Task: estimate the DFT-r2SCAN result for Pd$_{5}$CuAg$_{4}$ intermetallic (P4/mmm).
Answer: heat of formation -0.07 eV/atom

Q: What does DFT-r2SCAN give for Ag3RhF6 (C2/m)?
A: The ratio of bulk to shear moduli (K/G) is 5.55, the compressional wave velocity is 3.48 km/s, the transverse wave speed c$_{T}$ is 1.33 km/s, the mean sound velocity v$_{m}$ is 1.50 km/s, the Debye temperature is 187 K and the minimum lattice thermal conductivity is 0.59 W/(m K).

Task: estimate the DFT-r2SCAN result for Ag$_{3}$HfF$_{9}$ (silver hafnium fluoride) (Cc).
Answer: E$_{hull}$ 56 meV atom⁻¹, atomisation energy per atom 4.08 eV/atom, density 6.23 g/cm^3 and formation energy with SOC -2.318 eV/atom

Task: estimate the DFT-r2SCAN result for Y$_{2}$MgPd$_{4}$Ge$_{3}$ (yttrium magnesium palladium germanide) (P$\bar{4}$m2).
Answer: interband contribution to ε$_{2}$ at 0.5 eV 118, interband contribution to ε$_{2}$ at 0.75 eV 47, interband contribution to ε$_{2}$ at 1 eV 28, interband contribution to ε$_{2}$ at 1.25 eV 18, interband contribution to ε$_{2}$ at 1.5 eV 13 and interband contribution to ε$_{2}$ at 2 eV 9.5

Q: What does DFT-HSE06 give for Tl$_{2}$Ag$_{2}$HgF$_{6}$ (thallium silver mercury fluoride) (C2/m)?
A: The calculated band gap E$_{g}$ is 3.26 eV.

Task: estimate the DFT-r2SCAN result for FeNi3Pt4 (I4/mmm).
Answer: total magnetic moment per atom 0.97 μB/atom

Q: What does DFT-r2SCAN give for HfTiCAs (P$\bar{6}$m2)?
A: The volume per atom is 14.6 Å³ per atom.

Task: estimate the DFT-r2SCAN result for Y$_{2}$Au$_{2}$Si$_{3}$ (yttrium gold silicide) (Cmcm).
Answer: electronic density of states at the Fermi level N(E$_{F}$) 0.26 per eV per atom

Q: What does r2SCAN+rVV10 give for 6H-CsCdCl$_{3}$?
A: The average volume of cesium atoms by Bader partitioning is 37.5 Å3, the average volume of cadmium atoms by Bader partitioning is 15.3 Å3 and the average volume of chlorine atoms by Bader partitioning is 30.6 Å3.

When P2O5 (amorphous) is measured, the optical gap is 8.6 eV (UV absorption edge).
Task: estimate the DFT-HSE06 result for o'-P$_{2}$O$_{5}$.
Answer: calculated band gap E$_{g}$ 7.44 eV

Q: What does DFT-r2SCAN give for KLa5V2O13 (C2/m)?
A: The b-axis electron effective mass is 3.4 m0 and the m$_{e}$*[100] is 16 m0.

Task: estimate the DFT-r2SCAN result for ScMg$_{2}$Pd$_{2}$Ga intermetallic (Pmc2$_{1}$).
Answer: small-sphere absorption in water over the 400–700 nm range 20 μm²/μm³ and small-sphere absorption in water over the 700–1350 nm range 4.6 μm²/μm³

Q: What does DFT-r2SCAN give for Lu3Au3Sb4 (I-43d)?
A: The slope of E$_{g}$ versus pressure is -4.6 meV/GPa, the calculated dE_g/d ln V is 0.41 eV, the calculated slope of the minimum direct gap vs. ln(V/V$_{0}$) is -1.03 eV and the bulk modulus B is 90.2 GPa.

Q: What does DFT-r2SCAN give for K2NaTlO3 (P21/c)?
A: The m$_{e}$* at 10° from [101] is 0.43 m0, the b-axis electron effective mass is 0.46 m0 and the m$_{e}$* at 25° from [10$\bar{1}$] is 0.48 m0.

Q: What does DFT-r2SCAN give for Mg$_{4}$Ir$_{2}$InGe (magnesium iridium indium germanide) (P$\bar{6}$m2)?
A: The interband contribution to ε$_{2}$ at 3 eV is 7.7 and the interband contribution to ε$_{2}$ at 5 eV is 9.5.

Q: What does DFT-r2SCAN give for PbGaNbO5 (C2/c)?
A: The E(VB) − E(VB−1) is 0.89 eV.

Q: What does r2SCAN+U give for CuFe2F8·2H2O (C2/c)?
A: The slope of E$_{g}$ versus pressure is -82.2 meV/GPa, the calculated dE_g/d ln V is 2.94 eV, the calculated slope of the minimum direct gap vs. ln(V/V$_{0}$) is 2.61 eV, the relative change in magnetic moment per unit volumetric strain, (dM/M)/(dV/V) is 0.02 and the bulk modulus B is 35.8 GPa.

Q: What does DFT-r2SCAN give for NiPt (I41/amd)?
A: The Ni 3d partial density of states at the Fermi level per eV per Ni atom is 1.28 and the Pt 5d partial density of states at the Fermi level per eV per Pt atom is 0.67.

Task: estimate the r2SCAN shifted to the HSE06 gap result for Nb$_{2}$FePdSn$_{2}$ intermetallic (I$\bar{4}$2d).
Answer: calculated absorption edge offset above E$_{g}$ 0.79 eV, optical absorption edge at 10 μm⁻¹ (direct transitions only) 1.70 eV, α at 589 nm (direct transitions only) 76 per μm and theoretical maximum power conversion efficiency of a 0.5 μm thick solar cell from direct absorption 12.9 %

Q: What does DFT-r2SCAN give for Ba$_{2}$CaAl intermetallic (Imm2)?
A: The distance between the nearest calcium and aluminum atoms is 3.16 Å and the distance between the nearest barium and aluminum atoms is 3.51 Å.

Task: estimate the DFT-r2SCAN result for Y2CoP (P21/m).
Answer: heat of formation -0.85 eV/atom

Task: estimate the r2SCAN+rVV10 result for SrLaPd (Cmcm).
Answer: interband contribution to ε$_{2}$ at 3 eV 5.8 and interband contribution to ε$_{2}$ at 5 eV 4.1

Q: What does r2SCAN+rVV10 give for Cs$_{3}$Sr$_{2}$PaSe$_{6}$ (cesium strontium protactinium selenide) (C2/m)?
A: The average volume of cesium atoms by Bader partitioning is 38.9 Å3, the average volume of strontium atoms by Bader partitioning is 19.9 Å3, the average volume of protactinium atoms by Bader partitioning is 20.2 Å3 and the average volume of selenium atoms by Bader partitioning is 40.5 Å3.

Q: What does DFT-r2SCAN give for MgNiSn$_{3}$ intermetallic (Cmmm)?
A: The spectral width of the hyperbolic regime is 0.00 eV and the mean imaginary dielectric constant ε₂ due to interband transitions at wavelengths of 800 to 2500 nm is 40.